DFT results

| crystal | space group | system | theory | remark | result |
|---|---|---|---|---|---|
| Ni8SnAs2(100) | No. 2 | 4.1 Å thick | PBEsol | - | near-Fermi-level density of states (DOS, window half-width ≈ 0.2 eV) 0.892 states/eV per atom |
| cobalt tellurite (CoTeO3) | No. 62 | - | HISS | not the ground state | largest local spin magnetic moment μ_spin 2.732 Bohr magnetons |